DFT results

According to rev-vdW-DF2, SiH2OCH(CH3)2 adsorbate on the silicon-terminated (111) face of TiSi2 in the C54 structure has a net Bader charge of the adsorbate of -0.52 e, a work function shift on adsorption at 1 adsorbate per 1.36 nm² of -0.58 eV and a largest harmonic frequency of the adsorbed species of 3024 cm⁻¹.
At the r2SCAN+rVV10 level, SiH2(NHtBu)2 adsorbed on dried amorphous SiO2, with strained, exposed Si and 1.4 free OH per nm² (molecular adsorption, coverage 0.69 nm⁻²) (remark: one small patch, and a learned potential made the glass; the surface is metastable, as it has a lower form) shows a net Bader charge of the adsorbate of 0.12 e and a vacuum-level change caused by the adsorbate of -1.31 eV.
At the r2SCAN+rVV10 level, ZrCp(NMe2)3 adsorbed on Ge(100)-(2×1), with one Cl on each dimer atom (molecular adsorption, coverage 0.78 nm⁻²) (remark: the gap nearly closes, so it's sensitive to the cell and method; at best metastable, as a reacted form is lower in r2SCAN+rVV10) shows a net Bader charge of the adsorbate of 0.16 e and a vacuum-level change caused by the adsorbate of -0.54 eV.
According to rev-vdW-DF2, Si-terminated tetragonal WSi2(112) with adsorbed cyclo[CCHCHCHCHCH] has a net Bader charge of the adsorbate of -0.67 e, a work function shift on adsorption at 1 adsorbate per 1.24 nm² of -0.31 eV and a largest harmonic frequency of the adsorbed species of 3097 cm⁻¹.
According to rev-vdW-DF2, Co(PF3)2 on the (0001) surface of cobalt (remark: a bond is so stretched that an adsorbate may be little more than its pieces; a ligand is bound by another atom than usual) has a net Bader charge of the adsorbate of -0.09 e, a work function shift on adsorption at 1 adsorbate per 0.85 nm² of -0.03 eV and a largest harmonic frequency of the adsorbed species of 823 cm⁻¹.
According to rev-vdW-DF2, Ti(cyclo[CCHCHCHCHCH])(C6H6) adsorbed on Al-terminated Al3Ti(110) has a net Bader charge of the adsorbate of -0.33 e, a work function shift on adsorption at 1 adsorbate per 1.87 nm² of -0.60 eV and a largest harmonic frequency of the adsorbed species of 3122 cm⁻¹.
According to r2SCAN+rVV10, GeH4 adsorbed on Si(111), with one H on each top Si atom (coverage 0.87 per nm², intact) has a net Bader charge of the adsorbate of 0.00 e and a vacuum-level change caused by the adsorbate of 0.00 eV.
According to rev-vdW-DF2, atomic I adsorbed on Si-terminated CoSi2(111) precovered with 7.2 I per nm² (1.12 nm² cell) has a net Bader charge of the adsorbate of -0.28 e, an adsorbate-induced work function change of 0.17 eV and a largest harmonic frequency of the adsorbed species of 119 cm⁻¹.
According to r2SCAN+rVV10, RuCp2 adsorbed on β-Si3N4(0001) with 6.0 NH2 and 6.0 NH per nm² (molecular adsorption, coverage 0.67 nm⁻²) has a net Bader charge of the adsorbate of -0.01 e and a vacuum-level change caused by the adsorbate of 0.02 eV.
At the rev-vdW-DF2 level, CH3C(CH2)CH2 on the (110) surface of tungsten shows a net Bader charge of the adsorbate of -0.97 e, a work function shift on adsorption at 1 adsorbate per 1.14 nm² of -0.66 eV and a largest harmonic frequency of the adsorbed species of 3004 cm⁻¹.
At the rev-vdW-DF2 level, BH2 adsorbed on Mo(110) precovered with 2.9 (CH3)3CN per nm² (1.75 nm² cell) shows a net Bader charge of the adsorbate of -0.74 e, an adsorbate-induced work function change of 0.02 eV and a largest harmonic frequency of the adsorbed species of 2330 cm⁻¹.
According to rev-vdW-DF2, atomic C adsorbed on Al/Sc-terminated Al3Sc(111) precovered with 13.8 Al per nm² (slab cell with a surface area of 1.16 nm²) has a net Bader charge of the adsorbate of -2.57 e, an adsorbate-induced work function change of 0.00 eV and a largest harmonic frequency of the adsorbed species of 661 cm⁻¹.
At the r2SCAN+rVV10 level, Hf(NMe2)4 adsorbed on AlN(0001), with NH2 on three in four of the top Al atoms and NH3 on the rest (molecular adsorption, coverage 1.00 nm⁻²) (remark: the slab has an unscreened polarization field) shows a net Bader charge of the adsorbate of 0.00 e and a vacuum-level change caused by the adsorbate of -0.01 eV.
According to r2SCAN+rVV10, a substrate-free MoS2 monolayer with sulfur vacancies on 1/16 of its top-face S sites and adsorbed TiCl4 (molecular adsorption, coverage 0.72 nm⁻²) has a net Bader charge of the adsorbate of -0.02 e and a vacuum-level change caused by the adsorbate of -0.01 eV.
According to r2SCAN+rVV10, HfCl4 adsorbed on amorphous HfO2 with 6.7 OH per nm² (coverage 0.84 per nm², intact) (remark: one small patch, and a learned potential made the glass) has a net Bader charge of the adsorbate of -0.12 e and a vacuum-level change caused by the adsorbate of 1.39 eV.
At the rev-vdW-DF2 level, SiHBr adsorbed on the Si-terminated (112) surface of tetragonal MoSi2 shows a net Bader charge of the adsorbate of 0.00 e, a work function shift on adsorption at 1 adsorbate per 1.24 nm² of 0.23 eV and a largest harmonic frequency of the adsorbed species of 2117 cm⁻¹.